| formula | symmetry | case | theory | remark | result |
|---|---|---|---|---|---|
| polar orthorhombic (Pca21) HfO2 with In on 6.25% of the cation sites and compensating vacancies on 1.56% of the O sites | - | (111) film at +2% biaxial strain, one quasi-random Hf30In2O63 cell, uniform polarization reversal with the polar and spacer layers swapping roles | r²SCAN+rVV10 | this method missed its lab check; another path to the same state is lower; real films switch at far lower fields | forward intrinsic coercive field (maximum-slope estimate from the switching path) 14.2 MV/cm; homogeneous-switching coercive field from the path's steepest slope, backward 15.2 MV/cm |
| bare WC(0001), ending in W | - | ordered monolayer of the thiol C18H38S (R-SH → RS* + ½ H2, R = octadecyl), 5.47 molecules per nm², 2 per cell | optB88-vdW on rev-vdW-DF2 geometries | this kind of calculation missed its lab check; such changes were mostly too negative; noisy by about 0.05 eV | ΔΦ -2.42 eV |
| ordered Hf₀.₅Zr₀.₅O₂ | #7 | pair made of a W atom occupying a Hf lattice site and a C atom occupying an O lattice site, an ordered alloy, in its lowest form at each charge | HSE06 | not checked against measurements | defect relaxation volume in charge state -2 at EF = E_VBM 7.1 Å3; relaxation volume of the defect with charge -2, electron chemical potential at the CBM 3.7 Å3; dE_f/dε_∥ ((001) biaxial strain, tension positive, charge state -2, EF = E_VBM) -120 meV/%; dE_f/dε (uniaxial stress ∥ [100], tensile ε > 0, q = -2, EF = E_VBM) -9 meV/% |
| Sn-O bond breaking by acid hydrolysis (H₃O⁺, aqueous) in the Sn(OH)₃-OSn(OH)₃ cluster model of SnO₂ | - | 2 further explicit waters, etchant at 1 mol/L, hydrolysis | PBE0-D3(BJ)/SMD//B3LYP-D4 | this method missed its lab check; rough, as its top isn't a saddle; the metal has fewer neighbors than in many solids, so may react far more easily than its film; the metal may hold too few waters; ωB97M-V's barriers on metals are below measured ones; forms with a further bridge, which can be much lower, were left out | ΔG‡(25 °C, largest rise from reactants or any earlier minimum) 39.3 kJ/mol; log₁₀(k_TST/s⁻¹) per bond (25 °C, [etchant] = 1 M) 5.9 |
| reaction Rh(CH2CHCHCH2)(Cp)* → Rh(CH2CHCHCH)(Cp)* + H* on Rh(100) | - | - | harmonic transition-state theory on r²SCAN+rVV10//rev-vdW-DF2 | the same calculation in rev-vdW-DF2 missed its lab check on barriers; an adsorbate's ring lies on the surface, and has nearly left its metal; it probably has a faster way to split | log10(k1/s⁻¹), forward step, T = 200 °C 6.1; log10(k1/s⁻¹), forward step, T = 300 °C 7.3; log10(k1/s⁻¹), forward step, T = 400 °C 8.2; log10 of the backward rate constant in site⁻¹ s⁻¹ at 300 °C and unit coverages 3.1 |
| 2H-AlN | - | Ir atom occupying an Al lattice site, charge +1, spin 1/2, about C1 symmetry, nucleus: N with 3 Al at 1.89 to 1.92 Å and 1 Ir at 1.98 Å, 1.98 Å from the atom with the most spin | DD-PBE0 on HSE06 geometries | - | isotropic part of the nitrogen-14 hyperfine tensor 1.41 MHz; ¹⁴N anisotropic hyperfine constant b (A∥ = a + 2b) 4.59 MHz; e²Qq/h (¹⁴N) 3.56 MHz; local spin population from Voronoi analysis 0.078 electrons |
| β-Ga2O3 | C2/m | Co on Ga's site, on the Ga site with 6 O neighbours at a mean 2.00 Å, net spin 1 μB at charge +1 and 0 μB at charge 0 | r2SCAN | the spin is unsure; a lower electronic state was found; this method missed its lab check | (+/0) level relative to the valence band maximum 0.64 eV; (+/0) level's depth below the conduction band minimum 2.38 eV |
| hydrogen-terminated 4H-SiC(0001) with one Si-H bond per top-layer Si atom | - | etch step (*C)2Si(OH)2 + H2O(g) + H2O(g) → (*C)Si(OH)3 + *CH + H2O(g) (H2O breaking the Si-C back bond, with a second H2O as the proton's relay; once the site has reacted with 1 H2O), 0.98 nm² cell | RPBE//r²SCAN+rVV10 | r2SCAN+rVV10 missed its lab check on barriers; a higher saddle may lie on the way; on the hexagonally stacked one of this polytype's two terraces | E(TS) − E(adsorbed reactants) 3.19 eV; E(TS) − E(separated reactants) 2.76 eV; reverse activation barrier with respect to the adsorbed final state 2.98 eV |
| Cu(CH3C(O)CHC(CH2)O) adsorbed on Al/Cu-terminated η2-CuAl(001) (axes b < c < a) | - | - | r²SCAN+rVV10//rev-vdW-DF2 | the same calculation in rev-vdW-DF2 missed its lab check | energy of formation from Cu(s), CH₄(g), H₂O(g) and H₂(g) 3.94 eV |
| perovskite BaZrO₃ with 1 La and 1 Na both substituting for Ba per 8 formula units | - | lowest arrangement found, stress-free, space group P-4m2, pseudocubic axes a ≤ b ≤ c | r²SCAN+rVV10 | this method missed its lab check | frequency of the soft mode polarized along a 124 cm^-1; wavenumber of the soft transverse optical phonon polarised along b 124 cm^-1; frequency of the c-polarised soft phonon 63 cm^-1; soft-mode share of the a-axis lattice permittivity 0.13; b-axis soft-mode contribution normalized to the b-axis ionic dielectric constant 0.13; relative weight of the soft mode in the phonon part of the permittivity (E ∥ c) 0.40 |
| amorphous In-Ga oxide (In:Ga = 3:1) | - | O atom (bonded to 3 In; 2.67 Å from the defect) at an O vacancy with one H 2.6 Å away (charge -1; as H on metal; the missing O was bonded to 3 In; the metals nearest to the vacant site are In at 1.6 Å, In at 2.2 Å, In at 2.5 Å, In at 2.8 Å and Ga at 3.0 Å) | r2SCAN | not checked against measurements; a learned potential made the glass; it may ionize in a larger cell; metals trap two of the electrons, and in HSE06 such forms are almost never as stable as charge +1; without the cell's charged background, about 0.2 eV higher per unit of positive charge; with the core hole its sign may differ | initial-state O 1s binding energy relative to the average for oxygen in the defect-free film -0.27 eV; O 1s binding energy shift in the initial-state approximation, relative to the same atom without the defect 0.05 eV |
| BN | #216 | pair made of a H interstitial defect and a N vacancy, charge +1, spin 1/2, about C3v symmetry, nucleus: B with 4 N at 1.55 to 1.59 Å, 4.3 Å from the atom with the most spin, mean of 3 alike | r²SCAN on HSE06 geometries | in a test radical the isotropic part was over 25% off the all-electron value | a_iso(¹¹B) 7.74 MHz; dipolar hyperfine coupling T of ¹¹B (A∥ = a_iso + 2T) 0.97 MHz |
| CH₃CH₂I(ads) → CH₂CH₂I(ads) + H(ads) on Ir(111) at a PF₃ precoverage of 2.9 nm⁻² | - | 1.03 nm² cell | optB88-vdW//rev-vdW-DF2 | not checked against measurements | ΔE of reaction with adsorbates at infinite separation 0.22 eV |
| O interstitial close to the Si(001)/Si₂N₂O interface | - | 0.3 Å into the Si from interface 2, bonded to 2 Si at charge 0, bonded to 2 Si at charge -2 | TASK | one site in one model; shallow levels aren't counted | stable charge q for EV ≤ EF ≤ EC of Si 0.00 e |
| α-GaN | - | pair made of an O atom occupying a N lattice site and a Li atom occupying a Ga lattice site, net spin 2 μB at charge +1 and 1 μB at charge 0 | r2SCAN | one charge would lose its carrier to a band; from an extrapolated curve; such values missed their lab check | lattice relaxation energy in charge state +1, starting from the relaxed structure of charge state 0 0.22 eV; Huang-Rhys parameter for charge state +1, from the relaxed geometry of charge state 0 4.7 |
| tetragonal TiSrO₃ | #140 | Os atom occupying a Ti lattice site, charge +3, spin 1/2, about C1 symmetry, nucleus: O with 1 Os at 1.82 Å, 1 Ti at 2.21 Å and 2 Sr at 2.75 to 2.80 Å, 1.82 Å from the atom with the most spin | r²SCAN on HSE06 geometries | some of the distortion may be the host's own; in a test radical the isotropic part was over 25% off the all-electron value | ¹⁷O isotropic hyperfine coupling constant 2.37 MHz; ¹⁷O anisotropic hfi parameter (A∥ − a)/2 -1.99 MHz |
| bare (110)-oriented GaAs substrate | - | etch step (*As)2(*AsH)GaCl → the surface without it + GaCl(g) (GaCl leaving; once the site has reacted with 1 HCl), 1.35 nm² cell | r²SCAN+rVV10 | a structure isn't fully relaxed; it's only for a move to another site; the saddle may be that of another motion | Ga-As distance at the transition state (a bond that the reaction breaks, shortest of 3) 2.95 Å; Ga-As distance at the transition state (a bond that the reaction breaks, longest of 3) 5.18 Å |
| amorphous Ga-Zn-O with Ga:Zn = 1:5 | - | O atom (bonded to 4 Zn; 3.24 Å from the defect) at an O vacancy holding one H (charge +1; as H on metal; the missing O was bonded to 1 Ga and 3 Zn; nearest metals Ga at 1.8 Å, Zn at 2.1 Å, Zn at 2.6 Å, Zn at 2.8 Å and Ga at 3.2 Å) | HSE06 on r²SCAN geometries | such values missed their lab check; a learned potential made the glass | ¹⁷O C_Q 4.86 MHz |
| AlP (F-43m) with 6.25% of the Al atoms replaced by Cd (1.5×10²¹ cm⁻³) | - | periodic array of neutral dopants, at the undoped r2SCAN lattice, no spin-orbit coupling | HSE06 on r²SCAN geometries | not checked against measurements | shift of the lowest VBM sublevel (doped − undoped) -0.523 eV; SW of the lowest VBM sublevel 17 %; energy shift upon doping of the second-lowest component of the split valence band maximum 0.238 eV; spectral weight of the second-lowest VBM-derived level 79 % |
| SiO₂/Si₃N₄ | - | Si atom (bonded to 3 O at 1.59 to 1.83 Å and 1 N at 1.67 Å; 2.5 Å from the defect's centre; 1.2 Å into the amorphous SiO2 from the interface) at an O vacancy (charge +2; 0.2 Å into the amorphous SiO2 from the interface) in a stack | r²SCAN ΔSCF on HSE06 geometries | atoms' shifts narrowly missed their lab check; one small model of the interface; the defect has rebonded away from its first site; a final state kept from drawing electrons into an empty level; the frozen core made Si's shifts 12% too large in test molecules; includes this model's interface dipole | EB − ⟨EB⟩ for Si 2p (average taken inside the amorphous Si₃N₄ without the defect) 3.22 eV |
| amorphous In-Ga-Zn oxide (In:Ga:Zn = 1:1:2) | - | Zn atom (bonded to 4 O; 3.89 Å from the defect) at an O vacancy with one H 2.1 Å away (charge -1; as H on metal; the missing O was bonded to 2 Ga and 1 Zn; the metals nearest to the vacant site are Ga at 1.4 Å, Ga at 1.4 Å, Zn at 2.1 Å, In at 3.1 Å and Zn at 3.1 Å) | r2SCAN | not checked against measurements; a learned potential made the glass; metals trap two of the electrons, and in HSE06 such forms are almost never as stable as charge +1; without the cell's charged background, about 0.2 eV higher per unit of positive charge; with the core hole its sign may differ | initial-state Zn 1s binding energy relative to the average for zinc in the defect-free film -0.19 eV; Zn 1s binding energy shift in the initial-state approximation, relative to the same atom without the defect 0.05 eV |
| reaction Me-amd* → CH3CNCH3* + CH3N* on Al-terminated Ni2Al3(10-11) | - | Me-amd: N,N'-dimethylacetamidinate | rev-vdW-DF2 | this method missed its lab check | Ea from the adsorbed reactant 0.58 eV |
| near-interfacial H_i defect in an a-HfO₂/a-In₂O₃ stack | - | 2.3 Å into the amorphous In2O3 from interface 1, bonded to 1 O at charge +1, bonded to 2 In at charge -1 | HSE06 | one site in one model; one charge is only metastable; includes a wider rearrangement of the stack; its depth differs with its charge; this method missed its lab check; includes rebonding | configuration-coordinate difference ΔQ between the +1 and -1 charge states 26.4 amu^½ Å |
| α-cristobalite SiO₂(101) surface with 4.9 single silanol groups/nm² | - | reaction O-SiH3* + Me2NNH2 → O-SiH2(NHNMe2)* + H2 (co-reactant's ligand exchange; following O-H* + SiH3(NiPr2) → O-SiH3* + HNiPr2; the grafted Si is bonded to one O of the surface), 1.63 nm² cell | HSE06-D3(BJ)//r²SCAN+rVV10 with a CCSD(T) cluster correction | not checked against measurements | ΔE_ads of the pre-reaction complex (negative when bound) -0.95 eV; E(separated products) − E(separated reactants) -0.84 eV; reaction energy ΔEr before product desorption, referenced to the separated reactants -0.95 eV; volatile by-product desorption energy 0.11 eV |